Calculated properties

With GGA-PBEsol, we obtain for Na4TiP2O9 (Cmme) (+2% uniaxial strain along [001], other dimensions held) a strain-induced change in total energy of 1.488 meV per atom and a uniaxial stress (tension positive) of 1.843 GPa.
With GGA-PBEsol, we obtain for ZrHfGeN (R3m) (-3% uniaxial strain along [0001]) (remark: doubtful) a strain-induced change in total energy of 6.068 meV per atom.
With GGA-PBEsol, we obtain for ordered Hf0.75Zr0.25O2 (I-42m) (-1% strain applied along the [001] axis) a strain-induced change in total energy of 1.279 meV per atom and a uniaxial stress (tension positive) of -3.357 GPa.
With DFT-LDA, we obtain for Al2NP (P3m1) (+1.2% biaxial strain in the (10-10) plane) a strain-induced change in total energy of 2.851 meV per atom and an average of the two in-plane principal stresses (tension taken as positive) of 2.748 GPa.
Calculations on a sheet of Cd2ZnCl6 (+1.2% in-plane biaxial strain) with SevenNet-0 (machine-learned potential) yield a strain-induced change in total energy of 1.625 meV per atom and an average in-plane stress (tensile positive) of 0.504 N/m.
With SevenNet-l3i5 (machine-learned potential), we obtain for CoNi3Ge2Si2 (Pm) (ε_biax = +0.5% in the (001) plane) a strain-induced change in total energy of 0.320 meV per atom and an average of the two in-plane principal stresses (tension taken as positive) of 0.802 GPa.
Calculations on diamond cubic elemental tin (-1.5% strain applied along the [111] axis) with GFN1-xTB (tight binding) yield a strain-induced change in total energy of 1.774 meV per atom and a uniaxial stress (tension positive) of -1.076 GPa.
With GGA-PBEsol, we obtain for ScIn3O6 (R3) (ε_biax = -1.5% in the (0001) plane) a strain-induced change in total energy of 5.866 meV per atom and an average of the two in-plane principal stresses (tension taken as positive) of -4.822 GPa.
With vdW-DF-cx, we obtain for ordered In0.4Ga0.6Sb (I-4m2) (ε_biax = +1.6% in the (001) plane) (remark: doubtful) a strain-induced change in total energy of 3.130 meV per atom.
Calculations on Al3PAs2 (P3m1) (+1.5% biaxial strain in the (0001) plane) with PBE+D3(BJ) yield a strain-induced change in total energy of 5.192 meV per atom and an average of the two in-plane principal stresses (tension taken as positive) of 2.465 GPa.
Calculations on SnGe4Si (C2) (under +5.4% shear between [100] and [010]) with PET-OMAD-S (machine-learned potential) yield a strain-induced change in total energy of 9.103 meV per atom and a shearing stress (τ) of 2.494 GPa.
Calculations on Zr3Fe4Sb2 (P-62m) ([11-20] axis strained by +4.5%, remaining dimensions unchanged) with GGA-PBEsol yield a strain-induced change in total energy of 20.47 meV per atom and a uniaxial stress (tension positive) of 8.800 GPa.
With SevenNet-l3i5 (machine-learned potential), we obtain for La2CoO4 (I4/mmm) (ε_biax = +2% in the (001) plane) a strain-induced change in total energy of 5.867 meV per atom and an average of the two in-plane principal stresses (tension taken as positive) of 3.435 GPa.
Calculations on anti-K2NiF4-type Sr4P2O (ε_biax = +1.5% in the (001) plane) with PET-OMAD-S (machine-learned potential) yield a strain-induced change in total energy of 4.256 meV per atom and an average of the two in-plane principal stresses (tension taken as positive) of 1.727 GPa.
With non-SCC DFTB (tight binding), we obtain for β-tridymite silicon(IV) oxide (under +3% shear between [1-100] and [11-20]) a strain-induced change in total energy of 2.390 meV per atom and a shearing stress (τ) of 1.575 GPa.
Calculations on HfSeS (P-3m1) (-1.5% biaxial strain in the (0001) plane) with DFT-LDA yield a strain-induced change in total energy of 5.022 meV per atom and an average of the two in-plane principal stresses (tension taken as positive) of -2.372 GPa.
With MACE-MPA-0+D3(BJ) (machine-learned potential), we obtain for δ-gallium monoselenide ([11-20] axis strained by +1%, remaining dimensions unchanged) a strain-induced change in total energy of 0.683 meV per atom and a uniaxial stress (tension positive) of 0.873 GPa.
With GGA-PBEsol, we obtain for K2HfF6 (potassium hafnium fluoride) (C2/c) (ε_biax = -1% in the (001) plane) a strain-induced change in total energy of 0.875 meV per atom and an average of the two in-plane principal stresses (tension taken as positive) of -0.851 GPa.
With r²SCAN, we obtain for BaAg2ZrTe4 (Cmm2) (+3% strain applied along the [100] axis) a strain-induced change in total energy of 2.468 meV per atom and a uniaxial stress (tension positive) of 0.739 GPa.
With GFN1-xTB (tight binding), we obtain for CoNi2Si6 (Immm) (+1.5% biaxial strain in the (001) plane) a strain-induced change in total energy of 3.062 meV per atom and an average of the two in-plane principal stresses (tension taken as positive) of 1.826 GPa.
Calculations on ordered Zr0.25Ti0.75O2 (P-4m2) (ε_biax = -1.2% in the (001) plane) with GGA-PBE yield a strain-induced change in total energy of 3.026 meV per atom and an average of the two in-plane principal stresses (tension taken as positive) of -3.083 GPa.
Calculations on Al2In2BiAs2Sb (Pmm2) (-3% uniaxial strain along [010]) with DFT-LDA yield a strain-induced change in total energy of 5.796 meV per atom and a uniaxial stress (tension positive) of -2.231 GPa.
With SevenNet-0 (machine-learned potential), we obtain for TaNbAsP (Imm2) (ε_biax = +1% in the (100) plane) a strain-induced change in total energy of 2.944 meV per atom and an average of the two in-plane principal stresses (tension taken as positive) of 2.777 GPa.
With MACE-MPA-0 (machine-learned potential), we obtain for CoNiSi4 (R-3m) (+4.5% strain applied along the [0001] axis) a strain-induced change in total energy of 16.25 meV per atom and a uniaxial stress (tension positive) of 8.161 GPa.
With PBE+D3(BJ), we obtain for wurtzite indium mononitride (P6_3mc) (ε_biax = +0.75% in the (0001) plane) a strain-induced change in total energy of 1.200 meV per atom and an average of the two in-plane principal stresses (tension taken as positive) of 1.587 GPa.
Calculations on ordered Sn0.5Si0.5O2 (Cmmm) (+2.4% (001) biaxial strain, out-of-plane dimension fixed) with r2SCAN+D3(BJ) yield a strain-induced change in total energy of 17.65 meV per atom and an average of the two in-plane principal stresses (tension taken as positive) of 12.04 GPa.
Calculations on ordered W0.75Mo0.25B2 (P3m1) (-0.8% strain applied along the [0001] axis) with MACE-MPA-0 (machine-learned potential) yield a strain-induced change in total energy of 0.922 meV per atom and a uniaxial stress (tension positive) of -3.999 GPa.
With GGA-PBE, we obtain for TiWO5 (Pmc21) (-1% biaxial strain in the (001) plane) a strain-induced change in total energy of 0.961 meV per atom and an average of the two in-plane principal stresses (tension taken as positive) of -0.628 GPa.
With PET-OMat-S (machine-learned potential), we obtain for GaSc3O6 (R3) (ε_biax = +1% in the (0001) plane) a strain-induced change in total energy of 2.369 meV per atom and an average of the two in-plane principal stresses (tension taken as positive) of 3.314 GPa.
Calculations on Y2Sc5GaN8 (P4/mmm) (+2% (001) biaxial strain, out-of-plane dimension fixed) with GGA-PBEsol yield a strain-induced change in total energy of 12.61 meV per atom and an average of the two in-plane principal stresses (tension taken as positive) of 8.071 GPa.
Calculations on TiC (P63/mmc) (+2% biaxial strain in the (10-10) plane) with GFN1-xTB (tight binding) yield a strain-induced change in total energy of 4.957 meV per atom and an average of the two in-plane principal stresses (tension taken as positive) of 3.353 GPa.
With rigid-ion Morse (force field), we obtain for ordered Mg0.2Zn0.8O (I-4m2) (-1.5% strain applied along the [001] axis) a strain-induced change in total energy of 0.321 meV per atom and a uniaxial stress (tension positive) of -0.556 GPa.